{"compound": "GeSi2C3", "space_group": "Cmc21", "system": "(010) surface", "method": "r2SCAN meta-GGA", "VBM depth below vacuum [eV]": 5.54}
{"compound": "Pd₅PbBi", "space_group": "I4/mmm", "method": "r2SCAN meta-GGA", "K_0 [GPa]": 133}